DFT results

When Cu$_{\mathrm{Al}}$ in luzonite-type AlAs$_4$Ga$_3$ (ordered alloy) is calculated with r²SCAN with HSE06 band edges + a polaron self-interaction correction (remark: less sure for a partly filled d or f shell; may be too deep; a charge may not be stable; this method missed its lab check), the (−/2−) charge transition level above the VBM is 0.87 eV and the (−/2−) charge transition level below the CBM is 0.80 eV.
When the band of the torsion of OH bonded to Hf (mixed with the Hf-O stretch of OH bonded to Hf; one mode per cell) at the reacting site before the step O-H* + AlMe3 → O-AlMe2* + CH4 on hydroxylated m-HfO$_2$($\bar{1}$11) with 2.3 terminal and 2.3 bridging OH groups per nm² (cell area 1.3 nm²) is calculated with r²SCAN+rVV10 (remark: such values missed their lab check in r2SCAN+rVV10), the harmonic vibrational wavenumber ν̃ is 533 cm-1.
When the product complex of the gas-phase protolysis Sc(acac)3 + HI → Sc(acac)2I + Hacac (singlet; Hacac: acetylacetone (enol), acac: acetylacetonate) is calculated with ωB97X-D3(BJ), the distance between the Sc and O atoms whose bond is broken in the reaction is 2.18 angstrom, the Mayer bond order of the Sc–O bond broken in the reaction is 0.31, the distance between the H and I atoms whose bond is broken in the reaction is 3.79 angstrom, the Mayer bond order of the H–I bond broken in the reaction is 0.00, the r(Sc–I) for the bond made in the reaction is 2.79 angstrom and the Sc–I Mayer BO (bond made in the reaction) is 0.84.
We ran r²SCAN+rVV10//rev-vdW-DF2 on iPr-dad adsorbed on Al-terminated NiAl(100) (iPr-dad: 1,4-diisopropyl-1,4-diazabutadiene) (remark: the same calculation in rev-vdW-DF2 missed its lab check on binding energies) and found that its Gibbs free energy change on adsorption (harmonic) at 200 °C and 10 Pa is -2.94 eV, its Gibbs free energy change on adsorption (harmonic) at 300 °C and 10 Pa is -2.62 eV and its Gibbs free energy change on adsorption (harmonic) at 400 °C and 10 Pa is -2.30 eV.
When the reaction 1/2 Cl2(g) → Cl(surface) on diamond(100) slab with Cl surface coverage of 4.0 atoms per square nanometre, built from the bare (2×1) surface with symmetric dimers (1.01 nm² surface cell) is calculated with rev-vdW-DF2//r²SCAN+rVV10 (remark: r2SCAN+rVV10 missed its lab check on metals; r2SCAN+rVV10's magnetism here may be an artefact), the ΔE$_r$ averaged over coverage from 0 to this value is -2.13 eV and the mean differential reaction energy over the coverage step from 2.0 per nm² to this coverage is -2.14 eV.
When S on N's site with added H near the interface of SiO2 on the polar faces of GaN (3.9 Å inside GaN from interface 1, SiO$_2$/GaN on the (0001) Ga face) is calculated with r2SCAN (remark: one site in one model; a metastable level in HSE06; the same calculation in HSE06 missed its lab check), the defect transition level (+1/0) above E$_V$ of GaN is 1.42 eV.
When the reaction Mo((CH3)3CN)2(N(CH3)2)2* → Mo(CH3C(CH2)(CH3)N)((CH3)3CN)(N(CH3)2)2* + H* on Si-terminated tetragonal MoSi2(112) precovered with 4.8 Cl per nm² (surface cell area 1.65 nm²) is calculated with RPBE//rev-vdW-DF2 (remark: the surface itself rearranges; the layer rearranges into a higher form than its reference, and a lower one may exist), the E$_{TS}$ relative to the gas-phase reactant is 5.13 eV.
When cubic AlN [#216] (under uniaxial tension along [110], all other stress components relaxed) is calculated with PBEsol (remark: the same calculation in r2SCAN missed its lab check), the ideal tensile strength (first maximum of the true stress) is 26.9 GPa.
When HBr on zincblende ZnS(110), H$_2$S coverage one per top Zn with 1/3 dissociative (SH + H) (associative (non-dissociative) adsorption at 0.82 nm⁻²) is calculated with RPBE-D3//r²SCAN+rVV10 (remark: not checked against measurements; at best metastable, as a reacted form is lower in r2SCAN+rVV10), the E$_{ads}$ (negative for stable adsorption) is -0.37 eV.
We ran PBEsol on tetragonal (P42/nmc) ZrO2 with Mg on 3.12% of the cation sites, compensating vacancies on 1.56% of the O sites and uncompensated vacancies on 1.56% of the O sites (stress-free, one quasi-random Zr31MgO62 cell) (remark: the same calculation in r2SCAN+rVV10 missed its lab check) and found that its mean static dielectric constant at fixed strain is 48.0, its smallest principal component of the clamped static dielectric tensor is 21.1, its intermediate principal static dielectric constant at constant strain is 61.3 and its highest principal static k value at fixed strain is 61.5.
We ran HSE06 on r²SCAN geometries on an O atom (bonded to 2 Ga and 1 Zn; to 2 Ga and 2 Zn without the defect; 2.62 Å from the defect) at an O vacancy (charge +2; the missing O was bonded to 1 In, 1 Ga and 2 Zn; nearest metals Zn at 2.2 Å, Zn at 2.4 Å, Ga at 2.5 Å, In at 2.6 Å and Ga at 3.5 Å) in amorphous InGaZnO4 (remark: such values missed their lab check; a learned potential made the glass) and found that its NQCC C_Q for ¹⁷O is 3.53 MHz.
We ran r²SCAN+rVV10 on Be/Si co-doped zinc-blende AlN (4.17% Be and 4.17% Si, as fractions of cation sites) (0 GPa, Al$_{44}$Be$_2$Si$_2$N$_{48}$ quasirandom supercell, single configuration) (remark: not checked against measurements) and found that its energy relative to the wurtzite phase is 51.7 meV per formula unit.
We ran PBEsol on HSE06 geometries on Si on B's site next to a vacancy of N in BN [F-43m] (charge 0, spin 1, about C3v symmetry, nucleus: N with 4 B at 1.56 to 1.58 Å, 3.39 Å from the atom with the most spin, mean of 3 alike) (remark: the sign means little, as η is near 1) and found that its quadrupolar coupling constant C$_Q$ for nitrogen-14 is 0.27 MHz.
We ran PBEsol ΔSCF on r²SCAN+rVV10 geometries on an O atom (in C7H12HfNO; bonded to H and Hf, and to La of the surface; accepting an H bond from O) of the adsorbed product of the step O-Hf(C5H5)(NMe2)2* + H2O → O-Hf(C5H5)(NMe2)(OH)* + HNMe2 (earlier: HfCp(NMe2)3 binds at O-H and loses NMe2 as HNMe2) on hydroxylated (0001) slab of hexagonal La$_2$O$_3$ (OH coverage: 10.0 nm⁻²) (surface concentration Γ = 0.83 nm⁻²) (remark: its lab check passed, but had no case like this; one of several forms of this termination; the surface is metastable, as it has a lower form; the substrate's O line converged slowly; the product may have lower forms; a little less sure, as it converged slowly) and found that its E$_B$(O 1s) − E$_B$(substrate O 1s) is 2.71 eV.
When Zr on Si's site next to a vacancy of O in alpha-quartz SiO2 [P3221] (net spin 1 μB at charge +1 and 0 μB at charge 0) is calculated with HISS (remark: one charge is never the lowest (negative U); such barriers missed their lab check, and real ones can be far lower), the classical barrier to hole trapping by the defect in charge state 0, from configuration-coordinate curves is 0.74 eV and the non-radiative hole-capture barrier by Marcus theory, starting from charge state 0 is 0.51 eV.
When an O atom (bonded to 2 Ga and 1 Zn; 2.58 Å from the defect) at interstitial H (charge +1; as a hydroxyl; nearest metals Ga at 2.3 Å, Ga at 2.4 Å, Ga at 2.7 Å, Ga at 2.9 Å and Ga at 3.0 Å) in amorphous Ga-Zn oxide (Ga:Zn = 5:1) is calculated with r2SCAN (remark: such values missed their lab check; a learned potential made the glass; the sign means little, as η is near 1), the NQCC C_Q for ¹⁷O is 5.32 MHz and the EFG tensor asymmetry is 0.93.
We ran ωB97M-V//ωB97X-D3(BJ) on an intermediate of the gas-phase ligand exchange Mo(CH2CHCH2)Cp(CO)2 + BCl3 → MoCpCl(CO)2 + BCl2CH2CHCH2 (singlet, with both the old and the new bonds) (remark: not checked against measurements) and found that its enthalpy relative to the separated reactants at 298 K is -39.4 kJ mol⁻¹.
When Cd$_{\mathrm{Si}}$ in 4H-CSi [#186] (4H polytype, charge +1, spin 3/2, on the hexagonal site of Si, about C3v symmetry, nucleus: C with 4 Si at 1.88 to 1.89 Å, 2.88 Å from the atom with the most spin, mean of 3 alike, the lower in isotropic coupling's size of 2 such) is calculated with r²SCAN on HSE06 geometries (remark: in a test radical the isotropic part was over 25% off the all-electron value), the ¹³C isotropic hyperfine parameter a$_{iso}$ is 4.21 MHz and the axial component b of the carbon-13 hyperfine tensor (A∥ = a + 2b) is 1.71 MHz.
When a single selenium atom on a suspended graphene membrane with one six-membered ring removed and the 6 pore-rim atoms replaced by oxygen (at its landing spot on the sheet) is calculated with r²SCAN+rVV10, the distance from the centre plane of the sheet is 2.11 angstrom, the Bader effective charge of Se is -0.05 e, the m_Se within the PAW augmentation sphere is 0.00 μB, the nearest-neighbor distance from guest Se to sheet C is 2.05 angstrom, the maximal single-atom displacement in the host sheet is 0.32 angstrom and the total magnetic moment is 0.00 μB.
When metastable RuAl(110)/O-terminated α-quartz SiO$_2$(0001) coincidence interface with Ni substituting for Al (on the highest-compression Al site, 1 solute per 1.26 nm², 10:6 surface-cell ratio, 0° in-plane rotation, SiO$_2$ under 1.1% and -1% strain) is calculated with r2SCAN (remark: not checked against measurements; an idealized interface, with no sites tried inside the SiO2; the partner has distorted; the clean interface may be only metastable; the host has moments that may be an artifact; the interface was relaxed in a higher electronic state), the bulk-to-segregation-site energy difference for the solute, substitutional in bulk RuAl as reference (negative = exothermic segregation) is 0.03 eV.
When a Ga atom (bonded to 4 O; 2.36 Å from the defect) at interstitial H (charge -1; as a hydroxyl; nearest metals Ga at 2.4 Å, Zn at 2.5 Å, In at 2.6 Å, In at 2.8 Å and In at 2.9 Å) in amorphous In-Ga-Zn-O (In:Ga:Zn = 3:1:1) is calculated with r2SCAN (remark: not checked against measurements; a learned potential made the glass; it may ionize in a larger cell; metals trap two of the electrons, and in HSE06 such forms are almost never as stable as charge +1; includes a lasting rearrangement of the glass; without the cell's charged background, about 0.2 eV higher per unit of positive charge; with the core hole its sign may differ), the Ga 1s BE shift (initial state only) vs. mean Ga BE of the defect-free film is 0.36 eV and the Ga 1s binding energy shift in the initial-state approximation, relative to the same atom without the defect is 0.36 eV.
When the second transition state in the aqueous oxidation of the Ge-H bond of Ge(SiH3)2(OH)-H (a cluster model of SiGe) by H2O2 (3 further explicit waters, etchant at 1 mol/L, multistep oxidation; at this point: H-O forms, Ge-H breaks and O-O breaks) is calculated with ωB97M-V/SMD//B3LYP-D4 (remark: probably too high, as this functional overestimates saddles with a long O-O bond), the Wiberg bond index (WBI) for the Ge-H bond to the departing group is 0.69, the IAO partial charge of the central Ge is 0.58 e and the net atomic charge of the leaving H from IAO population analysis is -0.04 e.
When a W atom (in C8H20N3W; bonded to 3 N, and to N of the surface) of the adsorbed product of the step N-W(NtBu)2(NMe2)* + NH3 → N-W(NtBu)2(NH2)* + HNMe2 (earlier: W(NtBu)2(NMe2)2 binds at N-H and loses NMe2 as HNMe2) on β-Si3N4(0001) with 6.0 NH2 and 6.0 NH per nm² (coverage 0.67 per nm²) is calculated with HSE06 ΔSCF on r²SCAN+rVV10 geometries (remark: not checked against measurements; the product may have lower forms; less sure for a transition metal in a compound), the core-level W 4f7/2 binding-energy shift (relative to W bonded to 4 N in gaseous W(NtBu)2(NMe2)2) is -0.68 eV.
We ran TASK on P on In's site near the interface of Al2O3 on In-terminated InP(001) (3.0 Å into the InP from interface 1, the upper cation-terminated (001) face of InP against Al2O3, at a site bonded to 4 P) (remark: one site in one model; a metastable level in HSE06; includes a wider rearrangement of the stack; the same calculation in HSE06 missed its lab check) and found that its defect transition level (+2/+1) above E$_V$ of InP is 0.57 eV.